{"formula": "γ-Bi2MoO6(100) surface", "case": "O (out of 3 O) termination above 2 O (out of 3 O) and O", "xc": "r²SCAN", "surface energy per unit area [J/m^2]": 0.70}
{"formula": "BNa3S3(10-1) surface", "sg": "C2/c", "case": "Na termination above S, from the bulk band edges", "xc": "r²SCAN", "E_vac − E_CBM [eV]": 1.95}